First-principles data

| Formula | Symmetry | System | expt. | Functional | Remark | Result |
|---|---|---|---|---|---|---|
| Al4Co3 | R3m, #160 | (11-20)-oriented surface, 5.4 Å thin film | - | HISS | - | net magnetization 0.75 Bohr magnetons per atom |
| Ga3PAs2 | Cc, #9 | - | - | PBEsol+D3(BJ) | doubtful: it includes the strain energy of another functional's geometry | ΔHf -0.29 eV atom⁻¹ |
| Ga4P2AsSb | Pm, #6 | neutral Ga vacancy (next to 2 As, 1 P and 1 Sb), vs. pure elements, 32 atoms/cell | - | DFT (LDA) | doubtful | formation energy 2.07 eV |
| wurtzite-stannite Cu2MgSiS4 | - | Ga substitutional on Cu, substitution level 1/8 | undoped Cu2MgSiS4 (orthorhombic, Pmn21): band gap 3.2 eV | r²SCANh | - | theoretical largest spacing between adjacent energy levels near the Fermi level 2.375 eV; theoretical gap between the highest occupied and lowest unoccupied levels 2.375 eV |
| SrY2O4 (strontium yttrium oxide) | I41/amd, #141 | K substitutional on Sr, substitution level 1/4 | - | DFT-PBEsol | - | net magnetic moment of the simulation cell (spin only) 0.992 μB; largest local magnetic moment (spin contribution) 0.141 μB |
| AgPdRb2F6 | I4/mmm, #139 | Ca substitutional on Rb, substitution level 1/6 | - | DFT-r2SCAN | - | substitutional energy -1.81 eV |
| AlBN2 | P3m1, #156 | neutral N vacancy (next to 1 B), cell size N_atoms = 36 | - | DFT-PBEsol | - | net magnetic moment of the simulation cell (spin only) 0.999 μB; largest local magnetic moment (spin contribution) 0.241 μB |
| DyAgSi | P-62m | (10-10) surface, 6.0 Å film | - | DFT-PBEsol | doubtful: the average over energy may be far from the value at the Fermi level itself, and can even change the other way | DOS within ~0.2 eV of EF 2.655 states/eV per atom |
| Nb2S | P4/nmm | - | - | DFT-r2SCAN | - | lattice constant a 3.342 Å; unit-cell edge length c 9.410 Å; theoretical density 6.885 g/cm3; average nearest-neighbor distance ⟨dNN⟩ 2.579 Å; closest atom–atom distance 2.539 Å |
| Zn3Mg2S4Se | I-4m2, #119 | - | - | DFT-PBEsol | - | elastic stiffness constant C33 90.70 GPa; elastic stiffness constant C44 29.36 GPa; Voigt-Reuss-Hill Poisson ratio ν_VRH 0.339; polycrystalline longitudinal sound velocity 5.274 km/s; polycrystalline shear wave velocity 2.605 km/s; elastic Debye temperature θD 315.1 K |
| GaZn4Au3La2 | P-4m2, #115 | neutral Au vacancy (4-fold site), vs. pure elements, 30 atoms/cell | - | r²SCAN+SOC | doubtful: it includes the strain energy of another functional's geometry | formation energy 1.38 eV |
| LaCu4In | F-43m | K substituting for La, 1 in 4 | - | DFT-r2SCAN | - | lattice constant a 7.348 Å; mean dopant–neighbour distance over the 16 closest atoms 3.078 Å; relative variation of the volume per atom -0.622 % |
| La2AuGe | P4/mmm | - | - | BLYP | - | DOS within ~0.4 eV of EF 0.888 states/eV per atom |
| Al2CuAu7 | I4/mmm, #139 | neutral Cu antisite on the Au site (11-fold site), cell size N_atoms = 30 | - | r²SCAN+D3(BJ) | - | DOS within ~0.4 eV of EF 0.297 states/eV per atom |
| RhRuSrP2 | I-4m2, #119 | Zr substitutional on Sr, substitution level 1/5 | - | DFT (LDA) | - | DOS within ~0.4 eV of EF 0.435 states/eV per atom |
| AlPt6Zr | P4/mmm, #123 | neutral Pt antisite on the Zr site, vs. pure elements, 32 atoms/cell | - | DFT-PBEsol | - | formation energy 4.90 eV |
| AlIn3P2Sb2 | Cmm2, #35 | As substitutional on Sb, substitution level 1/8 | - | DFT-HSE06 | - | theoretical largest spacing between adjacent energy levels near the Fermi level 0.758 eV; theoretical gap between the highest occupied and lowest unoccupied levels 0.758 eV |
| Ca2LaGa6 | P6/mmm | - | - | DFT-PBEsol | - | ΔHf -0.57 eV atom⁻¹ |
| Mg3VO4 | Pm-3m | - | - | r²SCAN-L | - | theoretical largest spacing between adjacent energy levels near the Fermi level 1.424 eV; theoretical gap between the highest occupied and lowest unoccupied levels 1.424 eV |
| Ca2Pt3CuAs4 | P-4m2 | - | - | DFT-PBEsol | - | DOS within ~0.4 eV of EF 0.343 states/eV per atom |
| LaBaNO | Pmc21, #26 | - | - | r²SCAN+D4 | doubtful: it relaxed to a cell whose proportions differ from the given one's by over 8% | average electronic part of the relative permittivity 5.166; directionally averaged long-wavelength refractive index 2.273 |
| YCuP | I41md | (110) surface, 4.1 Å film | - | r²SCAN+SOC | - | surface energy per unit area 1.42 J/m² |
| Al2AgSrSi | Imm2, #44 | (010)-oriented surface, 6.6 Å thin film | - | DFT-r2SCAN | - | theoretical bandgap energy 0.00 eV |
| Al3Sc2Ge2 | C2/m, #12 | (100)-oriented surface, 4.8 Å thin film | - | HISS | doubtful: it includes the strain energy of another functional's geometry | surface energy per unit area 1.28 J/m² |